{"formula": "InBi2S4I", "sg": "C2/m", "case": "S-site As (next to 1 Bi and 2 In), 1-in-24 replacement", "xc": "DFT (PBEsol)", "net spin magnetisation per cell [μ_B]": 0.988, "maximum spin magnetic moment on a single atom [μ_B]": 0.231}
{"formula": "A-type Y2O3", "case": "Y-site Na, 1-in-18 replacement", "xc": "DFT (PBEsol)", "remark": "doubtful", "net spin magnetisation per cell [μ_B]": 1.789, "maximum spin magnetic moment on a single atom [μ_B]": 0.121}
{"formula": "RaPo3", "sg": "P4/mbm", "case": "Po-site As (6-fold site), 1-in-24 replacement", "xc": "hybrid DFT (HSE06)", "remark": "doubtful", "net spin magnetisation per cell [μ_B]": 1}
{"formula": "Rb2TiF5", "sg": "P4/mmm", "case": "O substituting for F (2-fold site), 1 in 20", "xc": "hybrid DFT (HSE06)", "net spin magnetisation per cell [μ_B]": 3, "maximum spin magnetic moment on a single atom [μ_B]": 0.903}
{"formula": "Sc2S3", "sg": "R-3", "case": "Zr substituting for Sc (site 1 of 3), 1 in 12", "xc": "r²SCAN+SOC", "net spin magnetisation per cell [μ_B]": 0.984, "maximum spin magnetic moment on a single atom [μ_B]": 0.350, "largest orbital moment magnitude on any atom [μ_B]": 0.001}
{"formula": "InGaS3", "sg": "P61", "case": "Cl substituting for S (site 2 of 3), 1 in 18", "xc": "DFT (LDA)", "remark": "doubtful: the moment doesn't fit the electron count, so bands are partly filled on this k-mesh", "net spin magnetisation per cell [μ_B]": 0.869, "maximum spin magnetic moment on a single atom [μ_B]": 0.301}
{"formula": "Cd7SSe2Te4", "sg": "Cm", "case": "Cd-site Mn (site 4 of 7), 1-in-14 replacement", "xc": "DFT (LDA)", "net spin magnetisation per cell [μ_B]": 5, "maximum spin magnetic moment on a single atom [μ_B]": 4.671}
{"formula": "Mn4C", "sg": "Pm-3m", "case": "neutral Mn vacancy defect (12-fold site), periodic cell with 40 atoms", "xc": "DFT (PBEsol)", "remark": "doubtful: a reported test of magnetic order or of stability may not show what is said of it", "net spin magnetisation per cell [μ_B]": 6.525, "maximum spin magnetic moment on a single atom [μ_B]": 3.155}
{"formula": "ZrHfSSe3", "sg": "P3m1", "case": "S-site I (next to 3 Zr), 1-in-6 replacement", "xc": "DFT (PBEsol)", "remark": "doubtful", "net spin magnetisation per cell [μ_B]": 0.000, "maximum spin magnetic moment on a single atom [μ_B]": 0.000}
{"formula": "Cu2MgO4", "sg": "Imma", "case": "O-site N (next to 2 Cu and 2 Mg), 6.25% N substitution", "xc": "HISS", "remark": "doubtful", "net spin magnetisation per cell [μ_B]": 9.003}
{"formula": "TiGeO4", "sg": "I41md", "case": "neutral Ti vacancy, 48-atom cell", "xc": "DFT (PBEsol)", "remark": "doubtful: the moment doesn't fit the electron count, so bands are partly filled on this k-mesh", "net spin magnetisation per cell [μ_B]": 2.298, "maximum spin magnetic moment on a single atom [μ_B]": 0.486}
{"formula": "Ni3Fr2S4", "sg": "Fmmm", "case": "neutral Ni vacancy defect (site 1 of 2), periodic cell with 36 atoms", "xc": "DFT (r2SCAN)", "net spin magnetisation per cell [μ_B]": 2, "maximum spin magnetic moment on a single atom [μ_B]": 0.227}
{"formula": "FeLa2LiO6", "sg": "R-3", "case": "Fe-site Pb, 1-in-4 replacement", "xc": "TASK", "remark": "not the ground state", "net spin magnetisation per cell [μ_B]": 8, "maximum spin magnetic moment on a single atom [μ_B]": 2.831}
{"formula": "beta′-MoO3", "case": "Mo-site Mg (site 1 of 2), 1-in-8 replacement", "xc": "DFT (LDA)", "net spin magnetisation per cell [μ_B]": 4, "maximum spin magnetic moment on a single atom [μ_B]": 1.453}
{"formula": "MgLuAlO4", "sg": "R3m", "case": "neutral Mg-on-Al antisite, 28-atom cell", "xc": "r²SCAN+D4", "net spin magnetisation per cell [μ_B]": 1, "maximum spin magnetic moment on a single atom [μ_B]": 0.092}
{"formula": "Sc2SrO4", "sg": "Fd-3m", "case": "Sc-site Cd, 1-in-8 replacement", "xc": "r²SCAN+rVV10", "net spin magnetisation per cell [μ_B]": 1, "maximum spin magnetic moment on a single atom [μ_B]": 0.179}
{"formula": "SiO2", "sg": "C2/m", "case": "Mg substituting for Si (site 1 of 2), 1 in 12", "xc": "DFT (LDA)", "net spin magnetisation per cell [μ_B]": 2.001, "maximum spin magnetic moment on a single atom [μ_B]": 0.225}
{"formula": "CuK3C4N4", "sg": "R3c", "case": "neutral N-on-C antisite defect (3-fold site), periodic cell with 24 atoms", "xc": "DFT (r2SCAN)", "net spin magnetisation per cell [μ_B]": 1, "maximum spin magnetic moment on a single atom [μ_B]": 0.197}
{"formula": "NbVO4", "sg": "Cm", "case": "neutral vanadium vacancy defect (5-fold site), periodic cell with 36 atoms", "xc": "HISS", "net spin magnetisation per cell [μ_B]": 7, "maximum spin magnetic moment on a single atom [μ_B]": 1.518}
{"formula": "Na2Mn3Cl8", "sg": "R-3m", "case": "Br substituting for Cl (3-fold site), 1 in 16", "xc": "TASK", "net spin magnetisation per cell [μ_B]": 30, "maximum spin magnetic moment on a single atom [μ_B]": 4.637}
{"formula": "6H-ZnS", "sg": "P63mc", "case": "Zn-site B (site 2 of 3), 1-in-18 replacement", "xc": "PBE0", "remark": "doubtful: the run may have ended in a false, metastable or unconverged electronic or spin state", "net spin magnetisation per cell [μ_B]": 0.000, "maximum spin magnetic moment on a single atom [μ_B]": 0.000}
{"formula": "K2TaNbO6", "sg": "Cm", "case": "Hf substituting for Ta, 1 in 4", "xc": "optPBE-vdW", "remark": "doubtful", "net spin magnetisation per cell [μ_B]": 0.329, "maximum spin magnetic moment on a single atom [μ_B]": 0.021}
{"formula": "Fe2HfGe", "sg": "Fm-3m", "case": "neutral Hf vacancy defect, periodic cell with 32 atoms", "xc": "DFT (r2SCAN)", "remark": "doubtful: the moment doesn't fit the electron count, so bands are partly filled on this k-mesh", "net spin magnetisation per cell [μ_B]": 26.69, "maximum spin magnetic moment on a single atom [μ_B]": 2.595}
{"formula": "Al4GaB3P8", "sg": "Cm", "case": "neutral Al vacancy defect (site 3 of 3), periodic cell with 32 atoms", "xc": "DFT (LDA)", "remark": "doubtful: the cell, or its vacuum, may be too small for this result", "net spin magnetisation per cell [μ_B]": 0.324, "maximum spin magnetic moment on a single atom [μ_B]": 0.069}